U<sub>2</sub>ScLiO<sub>4</sub>Cl<sub>8</sub>(001) slab (P-1, triclinic) | band alignment in G0W0 (on r2SCAN's bands) | quasiparticle ionisation energy (IE) from G_0W_0 9.46 eV | EA (G0W0) 4.49 eV
TlBO<sub>3</sub>(10-14) slab (R-3c, rhombohedral) | band alignment in G0W0 (on r2SCAN's bands) | quasiparticle ionisation energy (IE) from G_0W_0 8.24 eV
CdZnP4 (C2221), (001) surface | band alignment in G0W0 (on r2SCAN's bands) | quasiparticle ionisation energy (IE) from G_0W_0 5.27 eV | depth of the G0W0 conduction band minimum below the vacuum level at the most stable surface 3.27 eV
Sr₄YBi₂AlO₁₂ (001) (P1̄), against: water | band alignment in G0W0 (on r2SCAN's bands) (remark: from the mean of two faces 1.7 eV apart) | quasiparticle ionisation energy (IE) from G_0W_0 6.34 eV | EA (G0W0) 2.82 eV | height of the G0W0 conduction band minimum above the proton reduction level at pH 7 1.21 eV | G0W0 driving force for oxygen evolution at pH 7 1.08 eV | min(HER margin, OER margin) at pH = 7 (G0W0, lowest-energy facet) 1.08 eV
Ti<sub>3</sub>Hf<sub>2</sub>GaBiPbO<sub>16</sub>(010) slab (P-1, triclinic) | band alignment in G0W0 (on r2SCAN's bands) | quasiparticle ionisation energy (IE) from G_0W_0 9.07 eV | EA (G0W0) 5.86 eV
Ga<sub>3</sub>Al<sub>2</sub>O<sub>10</sub>As(0001) slab (R-3, rhombohedral) | band alignment in G0W0 (on r2SCAN's bands) | quasiparticle ionisation energy (IE) from G_0W_0 11.22 eV | depth of the G0W0 conduction band minimum below the vacuum level at the most stable surface 6.03 eV
AlP(0001) slab (P-3m1, trigonal) | band alignment in G0W0 (on r2SCAN's bands) | quasiparticle ionisation energy (IE) from G_0W_0 6.16 eV | depth of the G0W0 conduction band minimum below the vacuum level at the most stable surface 4.35 eV
Rb7InTe4 (R-3m), (0001) surface | band alignment in G0W0 (on r2SCAN's bands) (remark: about 0.4 eV more on a face of like energy) | quasiparticle ionisation energy (IE) from G_0W_0 3.53 eV | depth of the G0W0 conduction band minimum below the vacuum level at the most stable surface 0.57 eV
TiO2(HF)·H2O (P-1), (001) surface | band alignment in G0W0 (on r2SCAN's bands) (remark: about 1.5 eV more on a face of like energy) | quasiparticle ionisation energy (IE) from G_0W_0 9.53 eV | depth of the G0W0 conduction band minimum below the vacuum level at the most stable surface 4.35 eV
TlGeAsO<sub>6</sub>(11-21) slab (P321, trigonal) | band alignment in G0W0 (on r2SCAN's bands) | quasiparticle ionisation energy (IE) from G_0W_0 9.09 eV | depth of the G0W0 conduction band minimum below the vacuum level at the most stable surface 6.44 eV
TiPbO<sub>4</sub>(010) slab (P2/c, monoclinic) | band alignment in G0W0 (on r2SCAN's bands) (remark: about 0.4 eV more on a face of like energy) | quasiparticle ionisation energy (IE) from G_0W_0 7.89 eV | depth of the G0W0 conduction band minimum below the vacuum level at the most stable surface 4.92 eV
Li<sub>2</sub>Cs<sub>3</sub>GeAs<sub>3</sub>(001) slab (C2/m, monoclinic) | band alignment in G0W0 (on r2SCAN's bands) | quasiparticle ionisation energy (IE) from G_0W_0 2.30 eV | depth of the G0W0 conduction band minimum below the vacuum level at the most stable surface 0.46 eV
Ta<sub>2</sub>Sr<sub>2</sub>O<sub>7</sub>(010) slab (Cmcm, orthorhombic) | band alignment in G0W0 (on r2SCAN's bands) | quasiparticle ionisation energy (IE) from G_0W_0 7.99 eV | depth of the G0W0 conduction band minimum below the vacuum level at the most stable surface 2.90 eV
AlLiP<sub>2</sub>S<sub>6</sub>(001) slab (C2, monoclinic) | band alignment in G0W0 (on r2SCAN's bands) | quasiparticle ionisation energy (IE) from G_0W_0 7.74 eV | depth of the G0W0 conduction band minimum below the vacuum level at the most stable surface 3.43 eV
MgLi<sub>2</sub>B<sub>4</sub>C<sub>4</sub>(100) slab (C2/c, monoclinic) | band alignment in G0W0 (on r2SCAN's bands) | quasiparticle ionisation energy (IE) from G_0W_0 2.71 eV | depth of the G0W0 conduction band minimum below the vacuum level at the most stable surface 0.74 eV
Cd<sub>7</sub>Zn<sub>2</sub>OHSe<sub>2</sub>S<sub>6</sub>Cl(001) slab (P2<sub>1</sub>/m, monoclinic) | band alignment in G0W0 (on r2SCAN's bands) | quasiparticle ionisation energy (IE) from G_0W_0 8.03 eV | EA (G0W0) 5.46 eV
WTiO<sub>5</sub>(100) slab (C2/m, monoclinic) | band alignment in G0W0 (on r2SCAN's bands) | quasiparticle ionisation energy (IE) from G_0W_0 9.97 eV | depth of the G0W0 conduction band minimum below the vacuum level at the most stable surface 6.71 eV
ordered K<sub>0.5</sub>Na<sub>0.5</sub>AlTeSe(11-1) slab (C2/c, monoclinic), against: water | band alignment in G0W0 (on r2SCAN's bands) (remark: about 0.6 eV more on a face of like energy; a learned potential puts a cut that couldn't be used 0.15 J/m² lower) | quasiparticle ionisation energy (IE) from G_0W_0 5.91 eV | EA (G0W0) 2.16 eV | G0W0 driving force for oxygen evolution at pH 7 0.65 eV | min(HER margin, OER margin) at pH = 7 (G0W0, lowest-energy facet) 0.65 eV
zinc-blende BP(110) slab, atoms: as cut | band alignment in G0W0 (on r2SCAN's bands) | quasiparticle ionisation energy (IE) from G_0W_0 6.39 eV | EA (G0W0) 4.25 eV
ordered Ga<sub>1.5</sub>Al<sub>0.5</sub>O<sub>3</sub>(010) slab (Pna2<sub>1</sub>, orthorhombic) | band alignment in G0W0 (on r2SCAN's bands) | quasiparticle ionisation energy (IE) from G_0W_0 9.81 eV | depth of the G0W0 conduction band minimum below the vacuum level at the most stable surface 4.12 eV
RaPo (Fm-3m), (100) surface | band alignment in G0W0 (on r2SCAN's bands) | quasiparticle ionisation energy (IE) from G_0W_0 5.35 eV | depth of the G0W0 conduction band minimum below the vacuum level at the most stable surface 2.50 eV
GaPHCl(0001) slab (P-3m1, trigonal) | band alignment in G0W0 (on r2SCAN's bands) | quasiparticle ionisation energy (IE) from G_0W_0 8.98 eV | depth of the G0W0 conduction band minimum below the vacuum level at the most stable surface 5.33 eV
MoTiZrO<sub>7</sub>(100) slab (P2<sub>1</sub>/c, monoclinic) | band alignment in G0W0 (on r2SCAN's bands) | quasiparticle ionisation energy (IE) from G_0W_0 9.63 eV | depth of the G0W0 conduction band minimum below the vacuum level at the most stable surface 5.35 eV
ordered In<sub>0.25</sub>Ga<sub>0.75</sub>BO<sub>3</sub>(12-2) slab (P2<sub>1</sub>/c, monoclinic) | band alignment in G0W0 (on r2SCAN's bands) | quasiparticle ionisation energy (IE) from G_0W_0 9.90 eV | depth of the G0W0 conduction band minimum below the vacuum level at the most stable surface 3.05 eV